Simulation summary

r²SCAN+rVV10 gives Zr on Mo's site in 2H-MoTe2 (P63/mmc) a nearest-neighbour Zr–Te distance, charge state 0 of 2.81 angstrom, an off-centre displacement of the Zr atom at charge 0 of 0.02 angstrom, a nearest-neighbour Zr–Te distance, charge state -1 of 2.82 angstrom and an off-centre displacement of the Zr atom at charge -1 of 0.03 angstrom.